Simulation summary

Crystal, Symmetry, Case, Functional, Result
cubic W2TiTa, "Fm-3m, no. 225", -, PBEsol+DMFT, largest paramagnetic-state d-shell local moment at long times 0.141 Bohr magnetons; largest unscreened (instantaneous) d-shell local moment 1.585 Bohr magnetons; QP mass enhancement 1.041
rhombohedral W5Mo2, "R-3m, no. 166", -, PBEsol+DMFT, largest paramagnetic-state d-shell local moment at long times 0.000 Bohr magnetons; largest unscreened (instantaneous) d-shell local moment 1.715 Bohr magnetons; QP mass enhancement 1.027
cubic RuScSr2O6, "Fm-3m, no. 225", in the unit cell of Ba2ScRuO6, PBEsol+DMFT, largest paramagnetic-state d-shell local moment at long times 2.357 Bohr magnetons; largest unscreened (instantaneous) d-shell local moment 2.670 Bohr magnetons
cubic ZnNiAs, "F-43m, no. 216", -, PBEsol+DMFT, largest paramagnetic-state d-shell local moment at long times 0.049 Bohr magnetons; largest unscreened (instantaneous) d-shell local moment 0.946 Bohr magnetons; QP mass enhancement 1.160
trigonal TaVTiS6, "P3m1, no. 156", -, PBEsol+DMFT, largest paramagnetic-state d-shell local moment at long times 0.795 Bohr magnetons; largest unscreened (instantaneous) d-shell local moment 1.940 Bohr magnetons; QP mass enhancement 1.600
MnB, Cmcm, -, PBEsol+DMFT, largest paramagnetic-state d-shell local moment at long times 1.272 Bohr magnetons; largest unscreened (instantaneous) d-shell local moment 2.249 Bohr magnetons; QP mass enhancement 3.158
tetragonal ZnRuCa2O6, "I4/m, no. 87", -, PBEsol+DMFT, largest paramagnetic-state d-shell local moment at long times 1.515 Bohr magnetons; largest unscreened (instantaneous) d-shell local moment 2.120 Bohr magnetons
Ti4C2GeZn, P-6m2, -, PBEsol+DMFT, largest paramagnetic-state d-shell local moment at long times 0.086 Bohr magnetons; largest unscreened (instantaneous) d-shell local moment 1.567 Bohr magnetons; QP mass enhancement 1.112
tetragonal GaMoO4, "I41md, no. 109", -, PBEsol+DMFT, largest paramagnetic-state d-shell local moment at long times 0.879 Bohr magnetons; largest unscreened (instantaneous) d-shell local moment 1.657 Bohr magnetons
tetragonal Pd5Co4, "I4/mmm, no. 139", -, PBEsol+DMFT, largest paramagnetic-state d-shell local moment at long times 1.799 Bohr magnetons; largest unscreened (instantaneous) d-shell local moment 1.951 Bohr magnetons
orthorhombic VW2Si6, "C222, no. 21", -, PBEsol+DMFT, largest paramagnetic-state d-shell local moment at long times 0.201 Bohr magnetons; largest unscreened (instantaneous) d-shell local moment 1.816 Bohr magnetons; QP mass enhancement 1.123
Rh3Ge2, P-3m1, -, PBEsol+DMFT, largest paramagnetic-state d-shell local moment at long times 0.035 Bohr magnetons; largest unscreened (instantaneous) d-shell local moment 1.179 Bohr magnetons; QP mass enhancement 1.098
rhombohedral Fe3ZnY2, "R-3m, no. 166", -, PBEsol+DMFT, largest paramagnetic-state d-shell local moment at long times 1.155 Bohr magnetons; largest unscreened (instantaneous) d-shell local moment 2.081 Bohr magnetons; QP mass enhancement 2.831
Cu2STe, P-4m2, "+2.4% biaxial strain in the (100) plane, other dimensions held", PBEsol+DMFT, largest paramagnetic-state d-shell local moment at long times 0.016 Bohr magnetons; largest unscreened (instantaneous) d-shell local moment 0.421 Bohr magnetons; QP mass enhancement 1.010
Ir2RhZn, Pmm2, -, PBEsol+DMFT, largest paramagnetic-state d-shell local moment at long times 0.082 Bohr magnetons; largest unscreened (instantaneous) d-shell local moment 1.208 Bohr magnetons; QP mass enhancement 1.055
monoclinic rhodium bromide, "C2/m, no. 12", -, PBEsol+DMFT, largest paramagnetic-state d-shell local moment at long times 0.025 Bohr magnetons; largest unscreened (instantaneous) d-shell local moment 1.133 Bohr magnetons
PdAgO2, P2/m, -, PBEsol+DMFT, largest paramagnetic-state d-shell local moment at long times 0.000 Bohr magnetons; largest unscreened (instantaneous) d-shell local moment 1.127 Bohr magnetons
hexagonal PdCo3Ni2, "P-6m2, no. 187", biaxially strained by -0.5% in the (11-20) plane, PBEsol+DMFT, largest paramagnetic-state d-shell local moment at long times 1.265 Bohr magnetons; largest unscreened (instantaneous) d-shell local moment 1.767 Bohr magnetons; QP mass enhancement 2.851
Ir4Ni, Immm, -, PBEsol+DMFT, largest paramagnetic-state d-shell local moment at long times 0.148 Bohr magnetons; largest unscreened (instantaneous) d-shell local moment 1.058 Bohr magnetons; QP mass enhancement 1.143
tetragonal ordered Sr0.5Ca0.5RuSi0.25Ge0.75, "I4mm, no. 107", biaxially strained by +0.8% in the (001) plane, PBEsol+DMFT, largest paramagnetic-state d-shell local moment at long times 0.045 Bohr magnetons; largest unscreened (instantaneous) d-shell local moment 1.401 Bohr magnetons; QP mass enhancement 1.073
ZrNbRu2, Fm-3m, -, PBEsol+DMFT, largest paramagnetic-state d-shell local moment at long times 0.152 Bohr magnetons; largest unscreened (instantaneous) d-shell local moment 1.732 Bohr magnetons; QP mass enhancement 1.181
tetragonal niobium(III) nitride, "I41md, no. 109", biaxially strained by +1.2% in the (001) plane, PBEsol+DMFT, largest paramagnetic-state d-shell local moment at long times 0.057 Bohr magnetons; largest unscreened (instantaneous) d-shell local moment 1.573 Bohr magnetons
orthorhombic Co2YLa, "Amm2, no. 38", -, PBEsol+DMFT, largest paramagnetic-state d-shell local moment at long times 0.482 Bohr magnetons; largest unscreened (instantaneous) d-shell local moment 1.490 Bohr magnetons; QP mass enhancement 1.874
tetragonal Cu2IrMn, "I4/mmm, no. 139", -, PBEsol+DMFT, largest paramagnetic-state d-shell local moment at long times 3.625 Bohr magnetons; largest unscreened (instantaneous) d-shell local moment 3.776 Bohr magnetons
tetragonal AgNi3Fe2, "P4/mmm, no. 123", -, PBEsol+DMFT, largest paramagnetic-state d-shell local moment at long times 2.235 Bohr magnetons; largest unscreened (instantaneous) d-shell local moment 2.581 Bohr magnetons
tetragonal Mn2Sr2OTe2F2, "I4/mmm, no. 139", uniaxial [110] strain of -1%, PBEsol+DMFT, largest paramagnetic-state d-shell local moment at long times 4.786 Bohr magnetons; largest unscreened (instantaneous) d-shell local moment 4.809 Bohr magnetons
NbWSe2Te2, P3m1, -, PBEsol+DMFT, largest paramagnetic-state d-shell local moment at long times 0.298 Bohr magnetons; largest unscreened (instantaneous) d-shell local moment 1.737 Bohr magnetons; QP mass enhancement 1.171
orthorhombic Mn5As, "Cmmm, no. 65", -, PBEsol+DMFT, largest paramagnetic-state d-shell local moment at long times 2.539 Bohr magnetons; largest unscreened (instantaneous) d-shell local moment 2.932 Bohr magnetons
tetragonal CuSrBr4, "I4/mcm, no. 140", -, PBEsol+DMFT, largest paramagnetic-state d-shell local moment at long times 0.048 Bohr magnetons; largest unscreened (instantaneous) d-shell local moment 0.338 Bohr magnetons; QP mass enhancement 1.010
tetragonal CrNbN, "P4/nmm, no. 129", +3% shear deformation between [100] and [001], PBEsol+DMFT, largest paramagnetic-state d-shell local moment at long times 0.140 Bohr magnetons; largest unscreened (instantaneous) d-shell local moment 1.916 Bohr magnetons; QP mass enhancement 1.225
Rh3P3I5Cl, P31m, -, PBEsol+DMFT, largest paramagnetic-state d-shell local moment at long times 0.000 Bohr magnetons; largest unscreened (instantaneous) d-shell local moment 1.159 Bohr magnetons
cubic GaCo2Hf, "Fm-3m, no. 225", uniaxial [111] strain of -2%, PBEsol+DMFT, largest paramagnetic-state d-shell local moment at long times 0.396 Bohr magnetons; largest unscreened (instantaneous) d-shell local moment 1.430 Bohr magnetons; QP mass enhancement 1.779